Calculated properties

- rhombohedral Na2TcI6 [R-3, #148], 2D sheet, thickness 1 layer: r²SCAN+rVV10 cleavage energy 0.3 J/m2
- orthorhombic YSc6N7 [Immm, #71], neutral vacant Sc site (site 1 of 3), 28-atom supercell, referenced to the pure elements: DFT (r2SCAN) defect formation energy 10.4 eV
- orthorhombic La3YPtCu3 [Pmm2, #25]: r²SCAN+rVV10 volume per atom 24 Å³ per atom
- rhombohedral CoPt2Ni2 [R3m, #160], neutral vacant Co site, 35-atom simulation cell: r²SCAN+rVV10 N(E) within ~0.4 eV of E_F 0.887 states/eV per atom, spin polarization near the Fermi level -58.41 %, net spin magnetic moment per cell 27.52 μ_B, largest single-site spin moment (m_max) 2.183 μ_B